First-principles data

orthorhombic ordered Zr0.25Ti0.75C (space group No. 65) was studied in SOGGA, where its volume equals 10.6 Å³ per atom.
CaLaIrCu (space group Amm2) was studied in vdW-DF3-opt1, where its volume equals 22.7 Å³ per atom.